{"formula": "Sb2CoAlO6", "sg": "Pmm2", "xc": "LDA", "net magnetic moment [μB/atom]": 0.40}